Formula & Space group & System & Theory & Mean distance to the nearest neighbour [Å] & Distance between the film's outermost nuclei [Å] & Shortest distance between two atoms [Å] \\
\hline
Al$_5$AuRu$_4$ & P4/mmm, No. 123 & (110) surface plane, t$_{film}$ = 8.6 Å & r2SCAN & 2.542 & 6.845 & 2.453 \\